With r2SCAN, we obtain for tetragonal ZrNi2Si2 (I4/mmm, tetragonal) an electron–phonon mass-enhancement parameter λ of 0.30, a share of the total EPC constant due to the three lowest-frequency phonon branches of 34 %, a T_c of 0.00 K, an anisotropic superconducting transition temperature of 0.00 K, a phonon-enhanced Sommerfeld coefficient of 7.7 mJ/(K² mol of formula units) and a total density of states at E_F (spin up + spin down) of 0.51 per eV per atom.

With r2SCAN, we obtain for rhombohedral ZrNb3C4 (R-3m, rhombohedral) an electron–phonon mass-enhancement parameter λ of 0.90, a share of the total EPC constant due to the three lowest-frequency phonon branches of 39 %, a T_c of 14 K, an anisotropic superconducting transition temperature of 14 K, a T_c^McMillan of 15 K and an Allen–Dynes T_c of 16 K.

With r2SCAN, we obtain for tetragonal CaNiGe (P4/nmm, tetragonal) an electron–phonon mass-enhancement parameter λ of 0.51, a share of the total EPC constant due to the three lowest-frequency phonon branches of 44 %, a T_c of 1.1 K, an anisotropic superconducting transition temperature of 1.3 K, a T_c^McMillan of 1.2 K and an Allen–Dynes T_c of 1.3 K.

With r2SCAN, we obtain for CrB-type VB (Cmcm) an electron–phonon mass-enhancement parameter λ of 0.20, a share of the total EPC constant due to the three lowest-frequency phonon branches of 39 %, a T_c of 0.00 K, an anisotropic superconducting transition temperature of 0.00 K, a phonon-enhanced Sommerfeld coefficient of 1.6 mJ/(K² mol of formula units) and a total density of states at E_F (spin up + spin down) of 0.29 per eV per atom.

Calculations on CaCu5-type YCu5 (P6/mmm, hexagonal) with r2SCAN yield an electron–phonon mass-enhancement parameter λ of 0.25, a share of the total EPC constant due to the three lowest-frequency phonon branches of 35 %, a T_c of 0.00 K, an anisotropic superconducting transition temperature of 0.00 K, a phonon-enhanced Sommerfeld coefficient of 7.2 mJ/(K² mol of formula units) and a total density of states at E_F (spin up + spin down) of 0.41 per eV per atom.

With PBEsol, we obtain for D03 Fe3Ga (Fm-3m, cubic) a spin-resolved e-ph coupling parameter λ (minority spin) of 0.38 and a transport e-ph coupling strength of minority-spin electrons of 0.38.

With PBEsol, we obtain for tetragonal Fe4Ir2GaSi (P-4m2, tetragonal) a spin-resolved e-ph coupling parameter λ (minority spin) of 0.35 and a transport e-ph coupling strength of minority-spin electrons of 0.39.

With r2SCAN, we obtain for Cu3Si (Pmmn) an electron–phonon mass-enhancement parameter λ of 0.26, a share of the total EPC constant due to the three lowest-frequency phonon branches of 23 %, a T_c of 0.00 K, an anisotropic superconducting transition temperature of 0.00 K, a phonon-enhanced Sommerfeld coefficient of 3.0 mJ/(K² mol of formula units) and a total density of states at E_F (spin up + spin down) of 0.25 per eV per atom.

With PBEsol, we obtain for ZnMn2Se4 (Fd-3m) a spin-resolved e-ph coupling parameter λ (minority spin) of 0.37 and a transport e-ph coupling strength of minority-spin electrons of 0.39.

Calculations on tetragonal CaZn4 (I4/mmm, tetragonal) with r2SCAN yield an electron–phonon mass-enhancement parameter λ of 0.57, a share of the total EPC constant due to the three lowest-frequency phonon branches of 46 %, a T_c of 1.3 K, an anisotropic superconducting transition temperature of 1.4 K, a T_c^McMillan of 1.6 K and an Allen–Dynes T_c of 1.6 K.

Calculations on orthorhombic LaMg2Pd (Cmcm, orthorhombic) with r2SCAN yield an electron–phonon mass-enhancement parameter λ of 0.40, a share of the total EPC constant due to the three lowest-frequency phonon branches of 29 %, a T_c of 0.19 K, an anisotropic superconducting transition temperature of 0.24 K, a T_c^McMillan of 0.22 K and an Allen–Dynes T_c of 0.23 K.

With PBEsol+SOC, we obtain for hexagonal ScZnSn (P6_3/mmc, hexagonal) an electron–phonon mass-enhancement parameter λ of 0.13, a share of the total EPC constant due to the three lowest-frequency phonon branches of 15 %, a T_c of 0.00 K, an anisotropic superconducting transition temperature of 0.00 K, a phonon-enhanced Sommerfeld coefficient of 1.6 mJ/(K² mol of formula units) and a total density of states at E_F (spin up + spin down) of 0.20 per eV per atom.

Calculations on hexagonal ErPdIn (P-62m, hexagonal) with r2SCAN yield an electron–phonon mass-enhancement parameter λ of 0.69, a share of the total EPC constant due to the three lowest-frequency phonon branches of 28 %, a T_c (superconducting, no 4f moments) of 2.6 K, an anisotropic superconducting T_c neglecting 4f magnetic moments of 3.0 K, a McMillan T_c neglecting 4f magnetic moments of 2.8 K and an Allen-Dynes superconducting critical temperature in the absence of 4f moments of 2.9 K.

With r2SCAN, we obtain for orthorhombic YRhGe (Pnma, orthorhombic) an electron–phonon mass-enhancement parameter λ of 0.38, a share of the total EPC constant due to the three lowest-frequency phonon branches of 22 %, a T_c of 0.18 K, an anisotropic superconducting transition temperature of 0.21 K, a T_c^McMillan of 0.20 K and an Allen–Dynes T_c of 0.21 K.

With r2SCAN, we obtain for cubic Ti6Pd7Al16 (Fm-3m, cubic) an electron–phonon mass-enhancement parameter λ of 0.66, a share of the total EPC constant due to the three lowest-frequency phonon branches of 41 %, a T_c of 2.7 K, an anisotropic superconducting transition temperature of 3.2 K, a T_c^McMillan of 3.1 K and an Allen–Dynes T_c of 3.2 K.

Calculations on orthorhombic CoNi5 (Cmmm, orthorhombic) with PBEsol yield a spin-resolved e-ph coupling parameter λ (minority spin) of 0.33 and a transport e-ph coupling strength of minority-spin electrons of 0.37.